DFT results

FeSO₄ [C2/c, no. 15] by DFT-PBEsol => average Fe-site bond length (4 nearest neighbors) 1.986 Å
Ba₃SrFe₂O₆ [C2, no. 5] by DFT (r2SCAN) => average Fe-site bond length (4 nearest neighbors) 1.958 Å